AlCdPSe (No. 160), in the CdAlAsSe lattice by GGA-PBEsol (remark: without LO-TO splitting) → highest zone-center phonon frequency 363 cm⁻¹
HfSe3SnTe (No. 156) by rVV10 (remark: without LO-TO splitting) → highest zone-center phonon frequency 232 cm⁻¹
AlGa2InSb4 (No. 156) by PET-MAD-S 1.6 (machine-learned potential) (remark: without LO-TO splitting) → highest zone-center phonon frequency 316 cm⁻¹
ordered Ba0.75Sr0.25O (No. 221), strained +4.5% in shear between [110] and [001] by GGA-PBEsol (remark: without LO-TO splitting) → highest zone-center phonon frequency 223 cm⁻¹
GeMoSi (No. 153), external pressure of 9 GPa by HSE (remark: without LO-TO splitting) → highest zone-center phonon frequency 390 cm⁻¹
InPt2Te3 (No. 164) by GGA-PBEsol (remark: without LO-TO splitting) → highest zone-center phonon frequency 149 cm⁻¹
N2TaTi (No. 36) by PET-OMat-S (machine-learned potential) (remark: without LO-TO splitting) → highest zone-center phonon frequency 605 cm⁻¹
LaAuO2 (P63/mmc) by r²SCAN (remark: without LO-TO splitting) → highest zone-center phonon frequency 655 cm⁻¹
MgSe2 (No. 58), in the MgTe2 lattice by GGA-PBEsol (remark: without LO-TO splitting) → highest zone-center phonon frequency 235 cm⁻¹
AlB2GaP4 (No. 38), (001) biaxial strain, ε = -3% by PET-MAD-S 1.6 (machine-learned potential) (remark: without LO-TO splitting) → highest zone-center phonon frequency 717 cm⁻¹
BrIIn2Se2 (No. 8), in the In2Te2BrI lattice by rVV10 (remark: without LO-TO splitting) → highest zone-center phonon frequency 217 cm⁻¹
S2Se4Sn2Zr (No. 156), -1.2% strain applied along the [0001] axis by r2SCAN+D3(BJ) (remark: without LO-TO splitting) → highest zone-center phonon frequency 324 cm⁻¹
C2PSbY4 (No. 187) by GGA-PBEsol (remark: without LO-TO splitting) → highest zone-center phonon frequency 486 cm⁻¹
vanadium(IV) selenide (No. 194), in the VS2 lattice by rVV10 (remark: without LO-TO splitting) → highest zone-center phonon frequency 361 cm⁻¹
HfInNY2 (No. 123) by GGA-PBEsol (remark: without LO-TO splitting) → highest zone-center phonon frequency 472 cm⁻¹
Pb4As2ClBr (P2/m) by GGA-PBEsol (remark: without LO-TO splitting) → highest zone-center phonon frequency 164 cm⁻¹